First-principles data

With PET-OMAD-S (machine-learned potential), we obtain for strontium-site potassium (K_Sr) in TaSrBa2O6 [#14] (on 1 of 4 sublattice sites) a substitution energy E_sub of 5.00 eV.
Calculations on Ir substituting for Nb in Nb3Au [Pm-3n] (1 in 24) with DFT (PBEsol) yield a substitution energy E_sub of -0.54 eV.
Calculations on platinum-site silver (Ag_Pt) (site 1 of 3) in Pt10Na3Si5 [#155] (on 1 of 20 sublattice sites) with r2SCAN+SOC yield a substitution energy E_sub of 0.54 eV.
Calculations on Si substituting for Ga in RuPdGaAl [F-43m] (1 in 8) with OFR2 (remark: doubtful: it includes the strain energy of another functional's geometry) yield a substitution energy E_sub of 0.30 eV.
Calculations on a boron-on-zinc substitution in a sheet of zinc molybdate (1 in 6) with DFT (PBEsol) (remark: doubtful: the cell isn't fully relaxed) yield a substitution energy E_sub of -0.20 eV.
Calculations on germanium-site palladium (Pd_Ge) in Y5Ge3 [#193] (on 1 of 12 sublattice sites) with r2SCAN+SOC (remark: doubtful: it includes the strain energy of another functional's geometry) yield a substitution energy E_sub of 1.16 eV.
With hybrid DFT (HSE06), we obtain for a substitutional bismuth atom (Bi_Ge) (site 1 of 2) in ST12 germanium (on 1 of 48 sublattice sites) (remark: doubtful: it includes the strain energy of another functional's geometry) a substitution energy E_sub of 1.27 eV.
Calculations on tungsten-site tin (Sn_W) in WGe2 (tungsten digermanide) [#139] (on 1 of 9 sublattice sites) with DFT (r2SCAN) yield a substitution energy E_sub of 3.90 eV.
Calculations on Sn substituting for Sb (site 2 of 4) in CdGa4Sb4Se [Cm] (1 in 12) with r2SCAN+SOC (remark: doubtful: it includes the strain energy of another functional's geometry) yield a substitution energy E_sub of 0.82 eV.
Calculations on barium-site potassium (K_Ba) in GaSrBa2 [#123] (on 1 of 16 sublattice sites) with hybrid DFT (HSE06) (remark: doubtful: it includes the strain energy of another functional's geometry) yield a substitution energy E_sub of 0.84 eV.
Calculations on antimony-site arsenic (As_Sb) in Cu3SbSe4 [#121] (on 1 of 4 sublattice sites) with BEEF-vdW yield a substitution energy E_sub of 0.35 eV.
Calculations on Mg substituting for Ni in NiSi2 [Fm-3m] (1 in 16) with r2SCAN+rVV10 yield a substitution energy E_sub of 4.29 eV.